Crystal & Case & Method & Remark & Result \\
\hline
amorphous InGaZnO_x (In/Ga/Zn molar ratio 2/1/1) & O atom (bonded to 2 In, 1 Ga and 1 Zn at 1.89 to 2.23 Å), quenched, defect-free, sample ID 8 & LAK on r2SCAN geometries & such values missed their lab check; a learned potential made the glass & ¹⁷O quadrupole coupling constant (C_Q) 2.23 MHz \\
a-In-Zn-O (cation ratio In:Zn = 5:1) & O atom (bonded to 4 In; 3.32 Å from the defect) at interstitial H (charge -1; as H on metal; nearest metals In at 1.8 Å, In at 2.1 Å, In at 2.8 Å, In at 3.1 Å and In at 3.2 Å) & LAK on r2SCAN geometries & such values missed their lab check; a learned potential made the glass; usually not the lowest form at this charge & ¹⁷O quadrupole coupling constant (C_Q) 2.06 MHz \\
amorphous InGaZnO_x (In/Ga/Zn molar ratio 2/1/3) & O atom (bonded to 3 In and 1 Zn at 2.10 to 2.43 Å), quenched, defect-free, sample ID 7 & r2SCAN with semicore states & such values missed their lab check; a learned potential made the glass; the sign means little, as η is near 1 & ¹⁷O quadrupole coupling constant (C_Q) 3.25 MHz \\
amorphous Ga-Zn oxide (Ga:Zn = 2:1) & O atom (bonded to 2 Ga and 1 Zn; 3.35 Å from the defect) at an O vacancy (charge +2; the missing O was bonded to 2 Ga and 1 Zn; nearest metals Zn at 1.9 Å, Ga at 2.5 Å, Ga at 2.8 Å, Ga at 2.8 Å and Ga at 3.2 Å) & HSE06 on r2SCAN geometries & such values missed their lab check; a learned potential made the glass & ¹⁷O quadrupole coupling constant (C_Q) 5.07 MHz \\
amorphous InGaZnO_x (In/Ga/Zn molar ratio 1/2/1) & O atom (bonded to 1 In, 1 Ga and 2 Zn; 3.38 Å from the defect) at an O vacancy holding one H (charge -1; as H on metal; the missing O was bonded to 1 In, 1 Ga and 1 Zn; nearest metals Ga at 1.6 Å, Zn at 1.7 Å, In at 2.5 Å, Zn at 3.2 Å and Ga at 3.2 Å) & r²SCAN & such values missed their lab check; a learned potential made the glass; metals trap two of the electrons, and in HSE06 such forms are almost never as stable as charge +1 & ¹⁷O quadrupole coupling constant (C_Q) 2.51 MHz; η (EFG) 0.71 \\
amorphous InGaZnO_x (In/Ga/Zn molar ratio 5/1/6) & O atom (bonded to 3 In and 1 Zn; 2.99 Å from the defect) at an O vacancy with one H 2.7 Å away (charge -1; as H on metal; the missing O was bonded to 1 In, 1 Ga and 1 Zn; the metals nearest to the vacant site are Ga at 1.6 Å, Zn at 1.7 Å, In at 2.3 Å, Zn at 3.2 Å and Zn at 3.7 Å) & r²SCAN & such values missed their lab check; a learned potential made the glass; it may ionize in a larger cell; metals trap two of the electrons, and in HSE06 such forms are almost never as stable as charge +1 & ¹⁷O quadrupole coupling constant (C_Q) 4.15 MHz; η (EFG) 0.24 \\
a-In-Ga-O (cation ratio In:Ga = 2:1) & O atom (bonded to 4 In; 3.87 Å from the defect) at interstitial H (charge +1; as a hydroxyl; nearest metals In at 2.6 Å, In at 2.6 Å, In at 2.8 Å, Ga at 2.8 Å and Ga at 3.0 Å) & LAK on r2SCAN geometries & such values missed their lab check; a learned potential made the glass & ¹⁷O quadrupole coupling constant (C_Q) 1.56 MHz \\
a-In-Ga-O (cation ratio In:Ga = 1:5) & O atom (bonded to 3 Ga at 1.88 to 1.95 Å) (the higher in coupling of 2 such), quenched, defect-free, sample ID 8 & LAK on r2SCAN geometries & such values missed their lab check; a learned potential made the glass & ¹⁷O quadrupole coupling constant (C_Q) 5.35 MHz \\